Calculated properties

| Formula | Space group | Theory | Result |
|---|---|---|---|
| AgFeSb | P4/nmm | PET-OMat-S (machine-learned potential) | E_f 0.13 eV per atom |
| La2Ir2Cu | Immm | r2SCAN | cell length a 4.312 Å; cell parameter along the b axis 5.817 Å; unit cell dimension c 8.525 Å; calculated density 11.27 g/cc; mean nearest-neighbour distance 2.743 Å |